Calculations on AgCu<sub>2</sub>Pd [Cmmm] with r²SCAN yield an intraband plasma frequency of 6.82 eV, a square root of the mean-square Fermi velocity of 9.76 ×10⁵ m/s, an electrical resistivity times electron MFP of 10.5 ×10⁻¹⁶ Ω m², a smallest principal plasma frequency of 6.41 eV, a largest principal plasma frequency of 7.50 eV and a product of resistivity and electron mean free path along the most favourable axis of 9.09 ×10⁻¹⁶ Ω m².

Calculations on Al<sub>2</sub>H<sub>6</sub>K<sub>2</sub>O<sub>7</sub> [Aea2] with HSE yield a theoretical direct band gap of 6.40 eV and a theoretical energy gap including spin-orbit interaction of 6.40 eV.

With r²SCAN, we obtain for Mg<sub>8</sub>Pd<sub>2</sub>Pt [C2/m] an ε<sub>2</sub> at 3 eV excluding the intraband (Drude) term of 5.8 and an ε<sub>2</sub> at 5 eV excluding the intraband (Drude) term of 2.7.

With r²SCAN, we obtain for MoVW [Amm2] a spectral width of the hyperbolic regime of 0.00 eV and a mean imaginary part of the interband dielectric function from 800 to 2500 nm of 45.

Calculations on CsCuHfSSe<sub>2</sub> [Cmcm] with r2SCAN+rVV10 yield an E(VB) − E(VB−1) of 0.27 eV.

With r²SCAN, we obtain for Cu<sub>2</sub>RhSc<sub>3</sub> [P-3m1] an ε<sub>2</sub> at 0.5 eV excluding the intraband (Drude) term of 79, an ε<sub>2</sub> at 0.75 eV excluding the intraband (Drude) term of 28, an ε<sub>2</sub> at 1 eV excluding the intraband (Drude) term of 16, an ε<sub>2</sub> at 1.25 eV excluding the intraband (Drude) term of 13, an ε<sub>2</sub> at 1.5 eV excluding the intraband (Drude) term of 9.2 and an ε<sub>2</sub> at 2 eV excluding the intraband (Drude) term of 7.6.

With r2SCAN+rVV10, we obtain for C<sub>6</sub>H<sub>16</sub>Ag<sub>2</sub>Cl<sub>4</sub>N<sub>2</sub> [P2<sub>1</sub>/c] a silver 4d occupation number per atom of 9.9, a mean energy of the filled silver 4d states measured from the valence band edge of -1.90 eV, a carbon 2p occupation number per atom of 2.9, a mean energy of the filled carbon 2p states measured from the valence band edge of -5.50 eV, a nitrogen 2p occupation number per atom of 3.5 and a mean energy of the filled nitrogen 2p states measured from the valence band edge of -8.09 eV.

Calculations on RbMgBi [P4/nmm] with r2SCAN+rVV10 yield a CBM effective mass of 0.10 m₀.